RPBE ΔSCF on r2SCAN+rVV10 geometries run on bare Rh(111) surface, surface Rh atom (bonded to 9 Rh, and to Ru of the adsorbate; level with the adsorbate-free surface's top heavy atom; one of 3 alike) beside the adsorbed product of the step RuCp2 → Ru(C5H5)* + C5H5*, adsorbed at a surface density of 1.01 × 10¹⁴ per cm² (remark: its lab check passed, but had no case like this; the product may have lower forms) finished: Fermi-referenced Rh 3d5/2 XPS binding energy calibrated to a single measured peak = 307.05 eV, ΔEB(Rh 3d5/2) relative to the substrate line = -0.17 eV